DFT results

Hf6CoBi2 [P-62m]
functional: MS2
density of states within about 0.4 eV of the Fermi level: 0.714 states/eV per atom

rock-salt InN, neutral vacant In site (Va_{In}), 32-atom simulation cell, In-rich chemical potentials
functional: PW91
remark: doubtful: it includes the strain energy of another functional's geometry
formation energy: 3.43 eV

hexagonal N3Nb2Ta [P-62m]
functional: GGA-PBE
volume: 10.7 Å³/atom

monoclinic Al2As6Ga3In [Pm]
functional: r2SCAN meta-GGA
formation energy: -0.49 eV/atom

orthorhombic Ba2CuH6 [Cmce]
functional: GGA-PBEsol
lattice constant a: 14.61 Å
lattice constant b: 5.685 Å
lattice constant c: 5.687 Å

Hf2AuAl3 [R-3m]
functional: GGA-PBE
density of states within about 0.4 eV of the Fermi level: 0.618 states/eV per atom

zinc-blende BSb, substitutional Be on the B site (Be_{B}), 1 in every 16 substituted
functional: GGA-PBE
substitution energy: -0.24 eV

trigonal Al3AsP3Sb2Tl3 [P31m]
functional: GGA-PBEsol
formation energy: -0.04 eV/atom

trigonal AlIr [P3m1], neutral C interstitial (C_{i}), -3% biaxial strain in the (0001) plane, 32-atom supercell
functional: DFT-LDA
density of states within about 0.4 eV of the Fermi level: 0.466 states/eV per atom

trigonal AsO6PbSb [P312]
functional: WC
volume: 13.8 Å³/atom

(110) monoclinic Al8TaTi surface [P2/m], 5.1 Å thin film
functional: GGA-PBE
surface energy: 1.21 J/m2

cubic Ga3Ti [Pm-3m]
functional: GGA-PBEsol
formation energy: -0.37 eV/atom

CsPbIClBr [Pmmm]
functional: GGA-PBEsol
volume: 41.4 Å³/atom

(100) orthorhombic Cu2MoTi surface [Pmn21], 4.4 Å thin film
functional: GGA-PBE
mean distance to the nearest neighbour: 2.442 Å
distance between the film's outermost nuclei: 2.726 Å
shortest distance between two atoms: 2.352 Å

tetragonal GeSeTh [I4/mmm], substitutional Cl on the Se site (Cl_{Se}), with 25% chlorine
functional: r2SCAN meta-GGA
lattice constant a: 4.082 Å
lattice constant c: 17.38 Å
mean distance from the doped site to its 5 nearest neighbours: 3.097 Å
change in volume per atom: -0.480 %

(100) orthorhombic BaO6Ta2 surface [Pbam], 9.1 Å thin film
functional: GGA-PBEsol
electron affinity: 3.12 eV